Simulation summary

In2AlGa3As4P2 (space group Cm)
functional: r2SCAN
electron effective mass m*: 0.07 m_0